{"formula": "Nb_6 cluster on the clean α-Al₂O₃(0001) surface", "case": "lowest-energy structure lying parallel to the surface", "xc": "r2SCAN+rVV10", "remark": "the flat form isn't level", "minimum intra-cluster Nb-Nb bond length [Å]": 2.30, "closest contact with a surface O atom [Å]": 2.16, "Bader net charge on the supported cluster (positive = electron-deficient) [e]": 1.54, "cluster net spin magnetic moment from Hirshfeld analysis [μB]": 0.1, "cluster–support adhesion energy, E_adh (gas-phase cluster fixed in the adsorbed geometry as reference, positive for binding) [eV]": 10.89}
{"formula": "4-atom niobium nucleus on clean WC(0001) (W-terminated)", "case": "lowest-energy structure lying parallel to the surface", "xc": "r2SCAN+rVV10", "minimum intra-cluster Nb-Nb bond length [Å]": 2.45, "closest contact with a surface W atom [Å]": 2.60, "Bader net charge on the supported cluster (positive = electron-deficient) [e]": 0.64, "cluster net spin magnetic moment from Hirshfeld analysis [μB]": 0.0, "cluster–support adhesion energy, E_adh (gas-phase cluster fixed in the adsorbed geometry as reference, positive for binding) [eV]": 15.46}
{"formula": "a 3-atom Nb cluster on bare rutile TiO2(110)", "case": "lowest heaped or upright form", "xc": "r2SCAN+rVV10", "remark": "depends on the slab's thickness", "minimum intra-cluster Nb-Nb bond length [Å]": 2.20, "closest contact with a surface O atom [Å]": 2.02, "Bader net charge on the supported cluster (positive = electron-deficient) [e]": 2.14, "cluster net spin magnetic moment from Hirshfeld analysis [μB]": 2.7, "cluster–support adhesion energy, E_adh (gas-phase cluster fixed in the adsorbed geometry as reference, positive for binding) [eV]": 7.70}